Within r²SCAN, Li22Cu4O13 (space group C2/m) is found to have a formation energy per atom of -1.7 eV/atom.

LiCuMn3Se4 (space group P-43m) was studied in HSE, where its computed direct gap Eg^dir equals 2.99 eV, its mass density equals 4.35 g/cc and its decomposition energy (negative if stable) equals 7 meV per atom.

Within r²SCAN, Mg3SeO6 (space group R-3) is found to have a mass density of 4.04 g/cc, a decomposition energy (negative if stable) of 14 meV per atom and a cohesive energy Ec of 4.59 eV/atom.

Within r2SCAN+U, NaCo2F6 (space group P312) is found to have a computed direct gap Eg^dir of 0.95 eV.

Within HSE, Te2Br (space group C2/m) is found to have a computed E_gap of 1.1 eV. Experiment gives Te2Br (phase not stated) a band gap of 0.6 eV (single crystal, electrical conductivity vs temperature).

Within r2SCAN+U, Cu2FeF6 (space group Cmcm) (remark: the magnetic order is undecided) is found to have a maximum local magnetic moment of 3.53 Bohr magnetons, a magnetic polarization J of 0.00 T and a FM stabilisation energy against the most favourable competing order of 0.0 meV per magnetic atom.

Au2ZrOSe4 (space group P21/m) was studied in r2SCAN+rVV10, where its volume per atom equals 22 A^3/atom.

Within the study of doping limits (r2SCAN, against HSE06's band edges), anti-bixbyite Mg3Sb2 is found to have a p-type doping limit relative to the valence band maximum of 0.50 eV and an n-type doping limit below the CBM of -0.12 eV.

Ca3NbO5 (space group Cmc21) was studied in r²SCAN, where its formation energy per atom equals -3.1 eV/atom.

CuP (space group I4/mmm) (spin-restricted) was studied in r2SCAN+rVV10, where its formation energy per atom equals 0.0 eV/atom.

Within PBEsol+DMFT at 600 K with a fixed double counting, paramagnetic, Ti3MnFe2N (space group Fd-3m) (double counting: fixed, bands: pbesol, kelvin: 600) is found to have an energy gap from paramagnetic DMFT of 0.0 eV, a mass enhancement m*/m from DFT+DMFT of 1.80, a coefficient of the T-linear electronic heat capacity per formula unit in DMFT of 50.1 mJ/(mol K²), a largest screened local moment along one axis from paramagnetic DMFT of 1.10 Bohr magnetons and a maximum instantaneous local moment along a single axis (DMFT) of 2.29 Bohr magnetons.

BiGaO3 (space group Pc) was studied in HSE, where its computed E_gap equals 3.4 eV.

Within HSE, LaTcO2N (space group Pnma) is found to have a computed direct gap Eg^dir of 1.31 eV, a mass density of 7.57 g/cc and a decomposition energy (negative if stable) of 156 meV per atom.

Mg4Nb2O9 (space group P-3c1) was studied in G0W0 with the Bethe-Salpeter equation (from r2SCAN), where its computed G0W0+BSE optical gap equals 5.13 eV, its lowest zero-momentum exciton energy EX (G0W0/BSE) equals 5.13 eV and its computed Eb of the optical-gap exciton equals 0.96 eV.

The (201) facet of Sr2Al2HfO7 (space group P-421m) was studied in r²SCAN, where its ionization potential (IP) equals 5.7 eV.

LiTl2CuSiTe4 (space group Ima2) was studied in r2SCAN+rVV10, where its computed E_gap equals 0.5 eV.

Within r2SCAN+rVV10, RePdP2 (space group P21/m) is found to have a mass density of 10.03 g/cc, a decomposition energy (negative if stable) of 76 meV per atom, a cohesive energy Ec of 5.28 eV/atom and a total DOS at the Fermi energy of 0.20 per eV per atom.

Within r²SCAN, Co2Pd3Zn4 (space group I4/mmm) (remark: the magnetic order is undecided) is found to have a maximum local magnetic moment of 1.92 Bohr magnetons, a magnetic polarization J of 0.35 T, a magnitude of the spin polarization at the Fermi level of 27 % and a FM stabilisation energy against the most favourable competing order of -0.2 meV per magnetic atom.

The (11-1) facet of NO2 (space group P-1) was studied in r2SCAN+rVV10, where its surface energy γ equals 0.2 J/m².

Within r²SCAN, the (21-31) facet of Nb3Mn3BeSi2 (space group P-62m) is found to have a surface energy γ of 2.5 J/m².

The (001) facet of LaFe2Si2 (space group I4/mmm) (spin-restricted) was studied in GGA-PBEsol, where its surface energy γ equals 1.6 J/m².

Within r²SCAN, BaSc2ZrO6 (space group C2/m) is found to have a volume per atom of 17 A^3/atom.

Within r²SCAN, Ca2TiReO6 (space group P-1) is found to have a maximum local magnetic moment of 0.97 Bohr magnetons and a magnetic polarization J of 0.00 T.

Mn3Al2SiO10(OH)2 (space group P2/m) was studied in r2SCAN+rVV10, where its magnetization M equals 0.0 Bohr magnetons per atom.

The (110) facet of NaBaFe3O6 (space group Ia-3) was studied in r2SCAN+U, where its surface energy γ equals 0.6 J/m².

Within r2SCAN+DMFT at 600 K with U = 6.8 eV and a fixed double counting, paramagnetic, Mn2Fe2AlB4 (space group Immm) (u: 6.8, double counting: fixed, bands: r2scan, kelvin: 600) is found to have an energy gap from paramagnetic DMFT of 0.0 eV, a largest screened local moment along one axis from paramagnetic DMFT of 0.89 Bohr magnetons and a maximum instantaneous local moment along a single axis (DMFT) of 1.87 Bohr magnetons.

HfFeCu2 (space group R3m) was studied in r²SCAN, where its volume per atom equals 14 A^3/atom.

KBaCu2Ti2S6 (space group Amm2) was studied in r²SCAN (remark: the magnetic order is undecided), where its magnetization M equals 0.1 Bohr magnetons per atom.

BaCuFeO3 (space group Pc) was studied in r2SCAN+U, where its maximum local magnetic moment equals 3.67 Bohr magnetons, its magnetic polarization J equals 0.00 T and its FM stabilisation energy against the most favourable competing order equals -264 meV per magnetic atom.

Within r²SCAN, KLaNiN2 (space group Pmmn) is found to have a volume per atom of 21 A^3/atom.

Within r²SCAN, Na2Li2AgCl5 (space group Immm) is found to have a modulus of rigidity (G) of 17 GPa and a Young's modulus of 43 GPa.

Within r2SCAN+rVV10, Ga3Se4 (space group Pnnm) is found to have a mass density of 4.65 g/cc, a decomposition energy (negative if stable) of 22 meV per atom and a cohesive energy Ec of 3.51 eV/atom.